First-principles data

compound & symmetry & system & method & result \\
\hline
silver copper aluminum selenide AgCuAl2Se4 & No. 121 & - & DFT (r2SCAN) & electron effective mass 0.16 electron masses \\
Pt3S2Te2Se2 & - & sheet & DFT (PBEsol) & formation energy -0.3 eV per atom \\
Si11C & No. 115 & P_Si defect (site 4 of 6), 1/44 substitution & SOGGA & density of states within about 0.4 eV of the Fermi level 0.134 states/eV per atom \\
HfTiCu & P4/nmm & (001) surface, 10.6 Å film & PBEsol+SOC & density of states within about 0.2 eV of the Fermi level 1.361 states/eV per atom \\
Pd4Cd2Ag3 intermetallic & No. 71 & - & MACE-MPA-0 (machine-learned potential) & transverse speed of sound in a polycrystal 1.875 km/s; elastic Debye temperature 242.8 K \\
beryllium zinc sulfide BeZnS2 & No. 8 & - & PET-OMat-S (machine-learned potential) & shear modulus (Hill average) 43.33 GPa; Young's modulus (Hill average) 109.7 GPa; Poisson's ratio (Hill average) 0.266; longitudinal speed of sound in a polycrystal 6.393 km/s; transverse speed of sound in a polycrystal 3.610 km/s; elastic Debye temperature 462.3 K \\
barium hafnium selenide BaHfSe3 & No. 63 & H_i[0] defect, 30-atom cell, μi = μi(pure element) & MACE-MPA-0+D3(BJ) (machine-learned potential) & formation energy 0.4 eV \\
Pt11In5 & P2/m & - & hybrid DFT (HSE06) & density of states within about 0.4 eV of the Fermi level 0.348 states/eV per atom \\